DFT results

low-cristobalite SiO2 (101) facet terminated by single silanols at 4.9/nm², Zr atom (in Cl2H2NZr; bonded to N and 2 Cl, and to 2 O of the surface) of the adsorbed product of the step O-ZrCl3* + NH3 → O-ZrCl2(NH2)* + HCl (earlier: ZrCl4 binds at O-H and loses Cl as HCl), θ = 0.61 nm⁻² / PBEsol ΔSCF on r²SCAN+rVV10 geometries (remark: its lab check passed, but had no case like this; its calibration, in a metal, may not carry over; the product may have lower forms; less sure for a transition metal in a compound) / binding energy E_b of the zirconium 3d5/2 level with respect to the vacuum level of the surface without adsorbates (calibrated to one measured line) 187.81 eV
bare Si(100) slab with p(2×2) dimer buckling, Zr atom (bonded to 3 N and 5 C, and to Si of the surface) of intact adsorbed ZrCp(NMe2)3, θ = 0.85 nm⁻² / r²SCAN ΔSCF on r²SCAN+rVV10 geometries (remark: its lab check passed, but had no case like this; partly dissociated, with a bond stretched by over 18%; its calibration, in a metal, may not carry over; less sure, as electrons probably drifted into a level that the hole pulls down; less sure for a transition metal in a compound) / binding energy E_b of the zirconium 3d5/2 level with respect to the vacuum level of the surface without adsorbates (calibrated to one measured line) 186.32 eV
pristine monoclinic ZrO2(-111), surface Zr atom (bonded to 6 O, and to O of the adsorbate; 0.8 Å below the adsorbate-free surface's top heavy atom; one of 2 alike) beside reacted H2O2 (split into HO2 (on Zr) and H (on O)), θ = 0.75 nm⁻² / PBEsol ΔSCF on r²SCAN+rVV10 geometries (remark: its lab check passed, but had no case like this; its calibration, in a metal, may not carry over; other products may be lower; less sure for a transition metal in a compound) / binding energy E_b of the zirconium 3d5/2 level with respect to the vacuum level of the surface without adsorbates (calibrated to one measured line) 186.37 eV
clean α-Al2O3(0001) surface, Zr atom (bonded to 4 N, and to 3 O of the surface) of intact adsorbed Zr(NEtMe)4, θ = 0.73 nm⁻² / PBEsol ΔSCF on r²SCAN+rVV10 geometries (remark: its lab check passed, but had no case like this; its calibration, in a metal, may not carry over; less sure for a transition metal in a compound) / binding energy E_b of the zirconium 3d5/2 level with respect to the vacuum level of the surface without adsorbates (calibrated to one measured line) 186.60 eV
gaseous tetrakis(diethylamido)zirconium (Zr(NEt2)4), Zr atom (bonded to 4 N), isolated molecule / RPBE ΔSCF on r²SCAN+rVV10 geometries (remark: its lab check passed, but lacked some of these elements; its calibration, in a metal, may not carry over; less sure for a transition metal in a compound) / Zr 3d5/2 CEBE (vs. vacuum, calibrated to one measured line) 184.88 eV
bare TiSi2 (001) substrate (C54 phase), Zr atom (bonded to 4 Cl, and to 2 Si and 2 Ti of the surface) of intact adsorbed ZrCl4, θ = 0.64 nm⁻² / PBEsol ΔSCF on r²SCAN+rVV10 geometries (remark: its lab check passed, but had no case like this; the thin slab distorts; the surface is metastable, as it has a lower form; partly dissociated, with a bond stretched by over 18%; its calibration, in a metal, may not carry over; less sure for a transition metal in a compound) / Zr 3d5/2 XPS peak position on a Fermi-referenced binding-energy scale calibrated with one measured line 179.62 eV
Mo(110) with half a monolayer of O adsorbed at three-fold hollows in a (2×1) pattern, Zr atom (bonded to 3 N and 5 C, and to 2 O of the surface) of intact adsorbed ZrCp(NMe2)3, θ = 0.89 nm⁻² / RPBE ΔSCF on r²SCAN+rVV10 geometries (remark: its lab check passed, but had no case like this; its calibration, in a metal, may not carry over; at best metastable, as a reacted form is lower; less sure for a transition metal in a compound) / Zr 3d5/2 XPS peak position on a Fermi-referenced binding-energy scale calibrated with one measured line 180.84 eV
gaseous zirconium tetrafluoride (ZrF4), Zr atom (bonded to 4 F), free gas-phase molecule / r²SCAN ΔSCF on r²SCAN+rVV10 geometries (remark: its lab check passed, but lacked some of these elements; its calibration, in a metal, may not carry over; less sure for a transition metal in a compound) / Zr 3d5/2 CEBE (vs. vacuum, calibrated to one measured line) 190.65 eV
0.25 ML O(fcc)/Ir(111)-(2×2), Zr atom (bonded to 4 N, and to O and Ir of the surface) of intact adsorbed Zr(NMe2)4, θ = 0.98 nm⁻² / RPBE ΔSCF on r²SCAN+rVV10 geometries (remark: its lab check passed, but had no case like this; its calibration, in a metal, may not carry over; less sure for a transition metal in a compound) / Zr 3d5/2 XPS peak position on a Fermi-referenced binding-energy scale calibrated with one measured line 180.04 eV
pristine monoclinic HfO2(-111), Zr atom (bonded to 4 Cl, and to 2 O of the surface) of intact adsorbed ZrCl4, θ = 0.76 nm⁻² / PBEsol ΔSCF on r²SCAN+rVV10 geometries (remark: its lab check passed, but had no case like this; partly dissociated, with a bond stretched by over 18%; its calibration, in a metal, may not carry over; less sure for a transition metal in a compound) / binding energy E_b of the zirconium 3d5/2 level with respect to the vacuum level of the surface without adsorbates (calibrated to one measured line) 187.11 eV
Cu(111) (clean surface), Zr atom (bonded to 4 Cl, and to 5 Cu of the surface) of intact adsorbed ZrCl4, θ = 1.14 nm⁻² / PBEsol ΔSCF on r²SCAN+rVV10 geometries (remark: its lab check passed, but had no case like this; its calibration, in a metal, may not carry over; less sure for a transition metal in a compound) / Zr 3d5/2 XPS peak position on a Fermi-referenced binding-energy scale calibrated with one measured line 180.39 eV
Ru(0001) (clean surface), Zr atom (bonded to 4 Cl, and to Ru of the surface) of intact adsorbed ZrCl4, θ = 0.99 nm⁻² / PBEsol ΔSCF on r²SCAN+rVV10 geometries (remark: its lab check passed, but had no case like this; its calibration, in a metal, may not carry over; less sure for a transition metal in a compound) / Zr 3d5/2 XPS peak position on a Fermi-referenced binding-energy scale calibrated with one measured line 179.94 eV
a-InGaZnO4 (6.9 OH/nm²), Zr atom (bonded to 4 N, and to O of the surface) of intact adsorbed Zr(NMe2)4, θ = 0.86 nm⁻² / HSE06 ΔSCF on r²SCAN+rVV10 geometries (remark: its lab check passed, but had no case like this; one small patch, and a learned potential made the glass; the surface is metastable, as it has a lower form; its calibration, in a metal, may not carry over; at best metastable, as a reacted form is lower; less sure for a transition metal in a compound) / binding energy E_b of the zirconium 3d5/2 level with respect to the vacuum level of the surface without adsorbates (calibrated to one measured line) 185.49 eV